Computed values

AgCu3O2 [R-3m], neutral interstitial H atom, supercell size: 24 atoms | r2SCAN | max. displacement of host atoms: 0.408 Å